Calculated properties

DFT-HSE06 run on oxygen vacancy near the a-HfO2/a-Al2O3 interface, 3.0 Å into the amorphous HfO2 from interface 1, site bonded to 3 Hf, EF at the VBM of amorphous HfO2, vs. O2 molecules (remark: one site in one model; not converged with the cell's size; a lower structure may be missing; not checked against measurements) finished: defect formation energy in charge state +2 = -1.95 eV
DFT-r2SCAN run on rutile SnO2 [P42/mnm], Cd on Sn's site, net spin 2 μB at charge 0 and 1 μB at charge -1 (remark: such energies were too low in their lab check) finished: vertical emission energy for radiative electron capture at charge state 0 = 0.88 eV, vertical photoionization energy for hole emission from charge state 0 = 0.89 eV
harmonic transition-state theory on r2SCAN+rVV10//rev-vdW-DF2 run on SiHCl* dissociation to SiCl* and H* on the Co/Si-terminated CoSi(100) surface with 13.7 preadsorbed Si atoms per nm², 1.17 nm² surface supercell (remark: the same calculation in rev-vdW-DF2 missed its lab check on clean surfaces' barriers; the surface itself rearranges; the slab's lower magnetic state isn't used) finished: 200 °C forward rate constant, log10(k/s⁻¹) = 8.0, 300 °C forward rate constant, log10(k/s⁻¹) = 8.9, 400 °C forward rate constant, log10(k/s⁻¹) = 9.5, log10(k_rev/s⁻¹) at 300 °C, per site at unit coverages = 3.1
rev-vdW-DF2 on r2SCAN+rVV10 geometries run on amorphous GeSe, reaction Ge-Se + H2 → Ge-H + H-Se of one molecule with one Ge-Se bond, mean over 3 typical bonds (remark: barely checked against measurements; a learned potential made the glass; probably about 0.2 eV too low, to judge by coupled cluster on molecules; many such bonds gave no path; at some sites the attacked bond doesn't fully break; at some sites it includes a lasting rearrangement of the glass) finished: TS energy (relative to the isolated molecule and bare glass) = 1.77 eV
PBEsol on HSE06 geometries run on zinc-blende SiC, B_Si–B_C, 3C polytype, charge +1, spin 1/2, about Cs symmetry, nucleus: C with 4 Si at 1.87 to 1.89 Å, 3.1 Å from the atom with the most spin, mean of 2 alike (remark: probably depends on the cell's size) finished: isotropic HFCC for ¹³C = 1.17 MHz, b(¹³C) (where A∥ = a + 2b) = 2.26 MHz, integrated spin magnetization in the atom's Voronoi volume = 0.020 electrons
ωB97M-V//r2SCAN+rVV10 run on RuCp2 adsorbed on bare diamond(100), with symmetric dimers (2×1), intact molecule, surface coverage 0.99 nm^-2 (remark: the same calculation in r2SCAN+rVV10 missed its lab check; partly dissociated, with a bond stretched by over 18%; at best metastable, as a reacted form is lower in r2SCAN+rVV10) finished: adsorption energy (negative if bound) = -3.98 eV
r2SCAN+rVV10 run on α-cristobalite SiO2(101) with a single-silanol density of 4.9 nm⁻², reaction O-H* + Ti(C5Me5)(OMe)3 → O-Ti(C5Me5)(OMe)2* + MeOH (first ligand exchange), 1.63 nm² surface cell finished: Hirshfeld atomic charge q of the Ti reaction center at the transition state = 0.89 e, slab HOMO energy vs. vacuum after reaction (any gas-phase product removed) = -5.42 eV, slab ε_LUMO referenced to the vacuum level (after the step, any evolved gas removed) = -1.79 eV, Δμ⊥ per cell after the step vs. the surface before it (positive outward, any gas product removed) = 0.87 e Å
LAK on r2SCAN geometries run on a-In2O3, O atom (neighbours In at 2.15 Å (which has 5 O), In at 2.16 Å (5 O), In at 2.27 Å (4 O), In at 2.33 Å (6 O); 2.94 Å from the defect) at an O vacancy (charge 0; the missing O was bonded to 3 In; nearest metals In at 1.9 Å, In at 2.0 Å, In at 2.3 Å, In at 2.5 Å and In at 3.4 Å) (remark: such values missed their lab check; a learned potential made the glass; it may ionize in a larger cell; includes a lasting rearrangement of the glass) finished: electric quadrupole coupling constant C_Q of the O-17 nucleus = -1.75 MHz, electric-field-gradient (EFG) asymmetry η = 0.25
HISS run on corundum (Al2O3), Ni_i, total magnetic moment 1 μB for q = -1 and 0 μB for q = -2 (remark: one charge is never the lowest (negative U); one vibration describes it poorly; such values missed their lab check) finished: S (q = -1, from the q = -2 geometry) = 46, effective phonon frequency ħΩ for charge state -1 in the -1/-2 configuration coordinate diagram = 35 meV, S (q = -2, from the q = -1 geometry) = 38, effective phonon frequency ħΩ for charge state -2 in the -1/-2 configuration coordinate diagram = 59 meV, 0 K emission peak width (FWHM) for capture of a VBM hole by the -2 charge state = 0.62 eV
r2SCAN on r2SCAN+rVV10 geometries run on Ir(111) (clean surface), N atom (bonded to 2 C and Al, and to Ir of the surface; one of 2 alike) of intact adsorbed Al(NMe2)3, adsorbed at an areal density of 0.98/nm² finished: ground-state q_Bader(N) = -1.30 e, net Bader charge of the core-ionized nitrogen atom, core-hole charge included = -1.24 e, adsorbate Bader electron gain in the core-hole state (overstates charge transfer) = 0.62
r2SCAN on PBEsol geometries run on FeSi2 [P4/mmm], vacancies created by randomly removing Si atoms, 6.2 per 100 lattice sites, i.e. 9% of the Si sublattice, ferromagnetic initialization (remark: some moments ended antiparallel, which may not be the lowest order; not fully relaxed; this functional tends to overestimate metals' moments) finished: average magnitude of the atomic magnetic moments = 0.06 μ_B, maximum absolute atomic magnetic moment = 2.32 μ_B
DFT-HSE06 run on O vacancy with added NH near the interface of HfO2/SiO2 on Si(001) (model 2), 0.0 Å below the upper SiO2/Si(001) interface (interface 1), in the Si (remark: one site in one model; the passivant doesn't stay bonded at the defect; this method missed its lab check) finished: isotropic 29Si hyperfine splitting constant of the atom bearing the most spin density, in the -1 charge state = -169.1 MHz
r2SCAN with HSE06 band edges run on ferroelectric LiNbO3 [R3c], Au on Nb's site, in the growth that favours it most, with chemical potentials relative to the elements of 0 eV for Au and -7.72 eV for Nb (remark: not checked against measurements) finished: defect formation energy ΔHD,q (q = 0, EF = EV) = 3.88 eV, defect formation energy ΔHD,q (q = -1, EF = EV) = 6.58 eV, defect formation energy ΔHD,q (q = -2, EF = EV) = 9.27 eV, defect formation energy ΔHD,q (q = -3, EF = EV) = 12.67 eV, defect formation energy ΔHD,q (q = -4, EF = EV) = 16.27 eV, formation energy with the Fermi level at midgap = 3.88 eV
RPBE//r2SCAN+rVV10 run on Ge(111), with one H on each top Ge atom, etch step (*Ge)SiF3 + F(g) → *Ge• + SiF4(g) (F• breaking the last Si-Ge back bond, from the Si side), 1.25 nm² cell (remark: not checked against measurements; its electronic state is in doubt) finished: energy change of reaction, separated reactants to products after desorption = -4.42 eV, reaction energy before product desorption, relative to the separated reactants = -4.36 eV, energy change on desorption of the gaseous product = -0.06 eV
DFT-r2SCAN run on amorphous In-Ga oxide (In:Ga = 1:1), O atom (bonded to 2 In and 2 Ga at 1.85 to 2.49 Å), defect-free, quenched sample 7 (remark: such values missed their lab check; a learned potential made the glass) finished: electric quadrupole coupling constant C_Q of the O-17 nucleus = 3.48 MHz, electric-field-gradient (EFG) asymmetry η = 0.52
r2SCAN ΔSCF on r2SCAN+rVV10 geometries run on Cu(111) (clean surface), Al atom (bonded to 4 Cl) of intact adsorbed Al2Cl6, adsorbed at an areal density of 1.14/nm² (remark: not checked against measurements; partly dissociated, with a bond stretched by over 18%; at best metastable, as a reacted form is lower) finished: XPS chemical shift of Al 2p3/2 vs. Al bonded to 4 Cl in Al2Cl6(g) (adsorbate-free surface work function added) = -2.36 eV, aluminum 2p3/2 chemical shift (initial-state part, relative to aluminum bonded to 4 Cl in Al2Cl6 vapour, after adding the work function of the surface without adsorbates) = -0.48 eV, final-state (FS) term of the Al 2p3/2 CLS (ref. Al bound to 4 Cl in Al2Cl6 gas, adsorbate-free surface WF added) = -1.88 eV
r2SCAN+rVV10 run on a-SiOC (9 at.% C, H-free, Si42C10O64 supercell), reaction Si-C + H2S → Si-SH + H-C of one molecule with one Si-C bond, at one 1.94 Å bond picked for a low transition state, with the attacked Si bonded to 3 O and 1 C, and the leaving C to 4 Si at angles of 106°, 110° and 114° to the bond, before the molecule comes (remark: the glass is a bond-switching model) finished: net charge on the attacked Si by Bader partitioning = 3.09 e, Bader effective charge of the departing C atom = -2.74 e
ωB97M-V/SMD//B3LYP-D4 run on Si–N bond cleavage in Si(CH2SiH3)(OH)2-NHSiH3 (a cluster model of SiCN) by H2F3⁻ in aqueous solution, microsolvated by 3 extra waters, 1 mol/L etchant, associative route (remark: this method missed its lab check; the change with temperature is unreliable; ωB97M-V's Si-N barriers are far below those from measured etch rates) finished: Δ‡G at 80 °C (greatest increase from the reactants or any preceding local minimum) = 66.0 kJ/mol, log10 k (Eyring, per bond, k in s⁻¹, 80 °C, 1 M etchant) = 3.1
ωB97X-D3(BJ) run on gas-phase ligand exchange TiH(N(CH3)2)2Cl + SiH4 → TiH2(N(CH3)2)2 + SiH3Cl finished: R_Ti–Cl (reacting bond in reactant 1) = 2.24 Å, Mayer's bond order for the reacting titanium-chlorine bond in the first-listed reactant = 1.00, Hirshfeld partial charge on the Ti atom of the first reactant = 0.43 e, Si–H bond length (reacting bond, second reactant) = 1.48 Å, MBO of the reacting Si–H bond in reactant 2 = 0.96, Hirshfeld charge of the silicon atom in the second reactant = 0.29 e
r2SCAN ΔSCF on r2SCAN+rVV10 geometries run on Mo(110) (clean surface), Mo atom (bonded to 6 C, and to 4 Mo of the surface) of intact adsorbed Mo(C6H6)2, adsorbed at an areal density of 0.89/nm² (remark: its lab check passed, but had no case like this; partly dissociated, with a bond stretched by over 18%; less sure for a transition metal in a compound) finished: Mo 3d5/2 BE (vs. EF, one-point calibration to experiment) = 227.52 eV, Mo 3d5/2 relative binding energy (substrate line set to zero) = -0.38 eV, Mo 3d5/2 XPS shift due to initial-state effects, measured from the substrate's own peak = -0.29 eV, final-state term of ΔEB(Mo 3d5/2) relative to the substrate peak = -0.09 eV
DFT (LDA) run on Ruddlesden-Popper phase Sr4Ti3O10, (001) film clamped to the lattice of LaNiO3, space group Cmce (remark: not checked against measurements; the Ruddlesden-Popper cell can't hold tilts that may lower it) finished: energy of the strained cell relative to the stress-free cell = 230.3 meV per formula unit, ½(σ11 + σ22) in the film plane (positive when tensile) = -7.5 GPa, epitaxial strain (biaxial, positive if tensile) = -2.35 %
DFT-r2SCAN run on a-InGaZnO4 (cooling rate 3 K/ps), In atom (neighbours O at 2.08, 2.11, 2.11, 2.16, 2.23 and 2.35 Å; nearest metal In at 3.20 Å; 3.78 Å from the defect) at an O vacancy holding one H (charge 0; as H on metal; the missing O was bonded to 1 In and 2 Ga; nearest metals Ga at 1.8 Å, Ga at 2.2 Å, In at 2.4 Å, In at 3.2 Å and In at 3.7 Å) (remark: a learned potential made the glass; it may ionize in a larger cell; this form is never the stable one in HSE06) finished: atomic s spin population ρs in the PAW sphere = 0.003 electrons, p contribution to the atom's net spin in its projector augmented-wave (PAW) sphere = 0.001 electrons, atomic d spin population ρd within the PAW radius = 0.000 electrons
PBEsol ΔSCF on r2SCAN+rVV10 geometries run on fluorinated monoclinic HfO2(-111), with 18.3 F per nm², C atom (bonded to 3 H and N; C-N 1.49 Å) of intact adsorbed Ta(NMe2)5, coverage 0.76 per nm² (remark: not checked against measurements; the surface is metastable, as it has a lower form; a bond of the surface opens) finished: shift of the C 1s binding energy relative to C bonded to 3 H and N in gaseous Ta(NMe2)5 = 1.34 eV
PBEsol ΔSCF on r2SCAN+rVV10 geometries run on Ru(0001) (clean surface), Co atom (bonded to 3 C and N, and to 2 Ru of the surface) of intact adsorbed Co(CO)3(NO), adsorbed at an areal density of 0.99/nm² (remark: not checked against measurements; partly dissociated, with a bond stretched by over 18%; less sure for a transition metal in a compound) finished: work-function-corrected Co 2p3/2 binding-energy shift (φ of the adsorbate-free surface added) relative to Co coordinated by N and 3 C in the free Co(CO)3(NO) molecule = -3.29 eV